First-principles data

r2SCAN+rVV10 with HSE06 band edges run on YVO₄(100) covered by Rh(111) finished: n-type SBH = 0.713 eV